First-principles data

Q: What does r²SCAN+rVV10 give for Cs2SnAsH (P2_1/m)?
A: The average QTAIM atomic volume of Cs is 40.7 Å³, the average QTAIM atomic volume of Sn is 35.8 Å³, the average QTAIM atomic volume of As is 41.6 Å³ and the average QTAIM atomic volume of H is 11.8 Å³.

Q: What does r²SCAN give for Ca2Pd6Sb (C2/m)?
A: The average QTAIM atomic volume of Ca is 13.5 Å³, the average QTAIM atomic volume of Pd is 20.6 Å³ and the average QTAIM atomic volume of Sb is 20.7 Å³.

Q: What does r²SCAN give for Ca2P6O17 (P2_1)?
A: The average QTAIM atomic volume of Ca is 12.2 Å³, the average QTAIM atomic volume of P is 2.9 Å³ and the average QTAIM atomic volume of O is 17.6 Å³.

Task: estimate the r²SCAN result for NaCaP3O9 (P-1).
Answer: average QTAIM atomic volume of Na 8.4 Å³, average QTAIM atomic volume of Ca 11.8 Å³, average QTAIM atomic volume of P 2.9 Å³ and average QTAIM atomic volume of O 16.1 Å³

Task: estimate the r²SCAN+rVV10 result for C8H7NO4 (P2_1/c).
Answer: average QTAIM atomic volume of C 9.5 Å³, average QTAIM atomic volume of H 6.0 Å³, average QTAIM atomic volume of O 15.9 Å³ and average QTAIM atomic volume of N 6.8 Å³

Task: estimate the r²SCAN result for CoAl2 (Fddd).
Answer: average QTAIM atomic volume of Co 24.2 Å³ and average QTAIM atomic volume of Al 8.2 Å³

Task: estimate the r²SCAN result for CaMg3GeN4 (I4_1/a).
Answer: average QTAIM atomic volume of Ca 13.2 Å³, average QTAIM atomic volume of Mg 5.2 Å³, average QTAIM atomic volume of Ge 9.3 Å³ and average QTAIM atomic volume of N 19.0 Å³

Task: estimate the r²SCAN result for orthorhombic perovskite PrRuO3.
Answer: average QTAIM atomic volume of Pr 15.9 Å³, average QTAIM atomic volume of Ru 11.8 Å³ and average QTAIM atomic volume of O 11.4 Å³

Q: What does r²SCAN give for ZrIn2 (I4_1/amd)?
A: The average QTAIM atomic volume of Zr is 17.8 Å³ and the average QTAIM atomic volume of In is 24.3 Å³.

Q: What does r²SCAN give for Y3Pd3Al (Cmcm)?
A: The average QTAIM atomic volume of Y is 16.7 Å³, the average QTAIM atomic volume of Pd is 28.6 Å³ and the average QTAIM atomic volume of Al is 15.2 Å³.

Task: estimate the r²SCAN result for CaHfTiPt2 (I-4m2).
Answer: average QTAIM atomic volume of Ca 14.5 Å³, average QTAIM atomic volume of Hf 15.6 Å³, average QTAIM atomic volume of Ti 11.9 Å³ and average QTAIM atomic volume of Pt 32.5 Å³

Task: estimate the r²SCAN+rVV10 result for C11H12N2O2 (P2_1).
Answer: average QTAIM atomic volume of C 9.2 Å³, average QTAIM atomic volume of H 5.8 Å³, average QTAIM atomic volume of O 17.5 Å³ and average QTAIM atomic volume of N 13.2 Å³

Task: estimate the r²SCAN result for SrRh6As4 (P-6m2).
Answer: average QTAIM atomic volume of Sr 15.9 Å³, average QTAIM atomic volume of Rh 16.1 Å³ and average QTAIM atomic volume of As 15.5 Å³

Task: estimate the r²SCAN result for MgAuZn (P-62m).
Answer: average QTAIM atomic volume of Mg 6.5 Å³, average QTAIM atomic volume of Au 31.1 Å³ and average QTAIM atomic volume of Zn 15.7 Å³

Task: estimate the r²SCAN result for Ti5MoMn4 (P4/mmm).
Answer: average QTAIM atomic volume of Ti 11.3 Å³, average QTAIM atomic volume of Mo 21.4 Å³ and average QTAIM atomic volume of Mn 18.2 Å³

Q: What does r²SCAN+rVV10 give for C22H20Mn2N4O12P2 (P-1)?
A: The average QTAIM atomic volume of N is 13.7 Å³, the average QTAIM atomic volume of H is 5.1 Å³, the average QTAIM atomic volume of Mn is 10.3 Å³, the average QTAIM atomic volume of C is 9.9 Å³, the average QTAIM atomic volume of P is 2.9 Å³ and the average QTAIM atomic volume of O is 17.2 Å³.

Task: estimate the r²SCAN result for NaYSi2O6 (P21/c).
Answer: average QTAIM atomic volume of Na 9.3 Å³, average QTAIM atomic volume of Y 12.4 Å³, average QTAIM atomic volume of Si 2.8 Å³ and average QTAIM atomic volume of O 17.6 Å³

Task: estimate the r²SCAN result for Ni5AuSe8 (F-43m).
Answer: average QTAIM atomic volume of Ni 11.5 Å³, average QTAIM atomic volume of Au 24.2 Å³ and average QTAIM atomic volume of Se 22.5 Å³

Task: estimate the r²SCAN+rVV10 result for In5Se8 (F-43m).
Answer: average QTAIM atomic volume of In 17.6 Å³ and average QTAIM atomic volume of Se 32.4 Å³

Q: What does r²SCAN give for Sc4InSe6 (Cmcm)?
A: The average QTAIM atomic volume of Sc is 11.2 Å³, the average QTAIM atomic volume of In is 24.8 Å³ and the average QTAIM atomic volume of Se is 31.4 Å³.

Task: estimate the r²SCAN result for TlSrF5 (C2/c).
Answer: average QTAIM atomic volume of Tl 15.5 Å³, average QTAIM atomic volume of Sr 17.5 Å³ and average QTAIM atomic volume of F 17.8 Å³

Q: What does r²SCAN give for ErCoC2 (Amm2)?
A: The average QTAIM atomic volume of Er is 13.4 Å³, the average QTAIM atomic volume of Co is 12.1 Å³ and the average QTAIM atomic volume of C is 10.4 Å³.

Q: What does r²SCAN+rVV10 give for Sb2OF8 (C2/m)?
A: The average QTAIM atomic volume of Sb is 8.2 Å³, the average QTAIM atomic volume of O is 15.5 Å³ and the average QTAIM atomic volume of F is 14.9 Å³.

Task: estimate the r²SCAN result for EuMnRhGe2 (I-4m2).
Answer: average QTAIM atomic volume of Eu 18.8 Å³, average QTAIM atomic volume of Mn 13.1 Å³, average QTAIM atomic volume of Rh 20.4 Å³ and average QTAIM atomic volume of Ge 19.9 Å³

Q: What does r²SCAN give for LaPd5 (Cmmm)?
A: The average QTAIM atomic volume of La is 17.7 Å³ and the average QTAIM atomic volume of Pd is 17.3 Å³.

Task: estimate the r²SCAN+rVV10 result for CrVSe4 (P-6m2).
Answer: average QTAIM atomic volume of Cr 10.2 Å³, average QTAIM atomic volume of V 9.8 Å³ and average QTAIM atomic volume of Se 25.6 Å³

Q: What does r²SCAN give for LaNi10Si2 (Immm)?
A: The average QTAIM atomic volume of La is 17.9 Å³, the average QTAIM atomic volume of Ni is 11.5 Å³ and the average QTAIM atomic volume of Si is 12.2 Å³.

Q: What does r²SCAN give for PdCuSn (I4mm)?
A: The average QTAIM atomic volume of Pd is 17.7 Å³, the average QTAIM atomic volume of Cu is 12.8 Å³ and the average QTAIM atomic volume of Sn is 17.7 Å³.

Q: What does r²SCAN+rVV10 give for C14H7N3O6 (P2/c)?
A: The average QTAIM atomic volume of C is 9.8 Å³, the average QTAIM atomic volume of H is 6.0 Å³, the average QTAIM atomic volume of O is 16.7 Å³ and the average QTAIM atomic volume of N is 7.9 Å³.

Task: estimate the r²SCAN result for Sc2Rh3Si (P63/mmc).
Answer: average QTAIM atomic volume of Sc 10.8 Å³, average QTAIM atomic volume of Rh 19.8 Å³ and average QTAIM atomic volume of Si 12.7 Å³

Q: What does r²SCAN give for Ag2Zn3Ga (P-1)?
A: The average QTAIM atomic volume of Ag is 17.6 Å³, the average QTAIM atomic volume of Zn is 14.0 Å³ and the average QTAIM atomic volume of Ga is 15.8 Å³.

Task: estimate the r²SCAN result for Y4Al (I4/m).
Answer: average QTAIM atomic volume of Y 27.7 Å³ and average QTAIM atomic volume of Al 38.8 Å³